DFT results

substitutional F at the O site in a-InGaZnO with In:Ga:Zn = 3:1:1, at an O site originally bonded to Zn at 1.96 Å, Zn at 2.06 Å, In at 2.08 Å, Zn at 2.14 Å
functional: HSE06 (relaxed in HSE06)
remark: a learned potential made the glass; not checked against measurements; one site in one model
Fermi level, counted upwards from the conduction band minimum, at which the ion takes two electrons and parts into a neutral O vacancy and a distant ion (charge +1): 0.85 eV

one F atom replacing one O atom in a-InGaZnO$_{4}$, at an O site originally bonded to Zn at 1.97 Å, In at 2.06 Å, In at 2.20 Å, In at 2.21 Å
functional: HISS
remark: a learned potential made the glass; not checked against measurements; one site in one model
Fermi level, counted upwards from the conduction band minimum, at which the ion takes two electrons and parts into a neutral O vacancy and a distant ion (charge +1): -0.27 eV

one F atom replacing one O atom in a-Ga$_{2}$O$_{3}$, at an O site originally bonded to Ga at 1.86 Å, Ga at 1.94 Å, Ga at 2.05 Å, Ga at 2.08 Å
functional: r²SCAN
remark: a learned potential made the glass; not checked against measurements; one site in one model; a lower form of another sort isn't counted
Fermi level, counted upwards from the conduction band minimum, at which the ion takes two electrons and parts into a neutral O vacancy and a distant ion (charge +1): -0.22 eV

Cl on O's site in amorphous In-Ga-Zn oxide (In:Ga:Zn = 4:1:1), at an O site originally bonded to Zn at 1.96 Å, In at 2.09 Å, In at 2.14 Å, In at 2.20 Å
functional: HSE06 (relaxed in HSE06)
remark: a learned potential made the glass; not checked against measurements; one site in one model; includes a lasting rearrangement of the glass
Fermi level, counted upwards from the conduction band minimum, at which the ion takes two electrons and parts into a neutral O vacancy and a distant ion (charge +1): 0.71 eV

substitutional F on the O site in amorphous Ga-Zn-O (Ga:Zn = 1:2), mean over 4 sites with 1 Ga + 3 Zn around the replaced O
functional: HSE
remark: a learned potential made the glass; not checked against measurements
Fermi level, counted upwards from the conduction band minimum, at which the ion takes two electrons and parts into a neutral O vacancy and a distant ion (charge +1): 0.14 eV

substitutional F at the O site in a-InGaZnO with In:Ga:Zn = 1:4:1, at an O site originally bonded to Ga at 1.83 Å, Ga at 1.87 Å, Ga at 1.97 Å
functional: HSE06 (relaxed in HSE06)
remark: a learned potential made the glass; not checked against measurements; one site in one model
Fermi level, counted upwards from the conduction band minimum, at which the ion takes two electrons and parts into a neutral O vacancy and a distant ion (charge +1): 0.38 eV

substitutional Cl at the O site in a-InGaZnO with In:Ga:Zn = 1:2:1, at an O site originally bonded to Zn at 1.99 Å, In at 2.16 Å, Ga at 2.18 Å, In at 2.23 Å
functional: HSE06 (relaxed in HSE06)
remark: a learned potential made the glass; not checked against measurements; one site in one model; may include the glass's own relaxation
Fermi level, counted upwards from the conduction band minimum, at which the ion takes two electrons and parts into a neutral O vacancy and a distant ion (charge +1): -0.15 eV

substitutional Cl on the O site in amorphous Ga-Zn-O (Ga:Zn = 2:1), at an O site originally bonded to Ga at 1.87 Å, Ga at 1.90 Å, Ga at 1.94 Å
functional: r²SCAN
remark: a learned potential made the glass; not checked against measurements; one site in one model
Fermi level, counted upwards from the conduction band minimum, at which the ion takes two electrons and parts into a neutral O vacancy and a distant ion (charge +1): 0.05 eV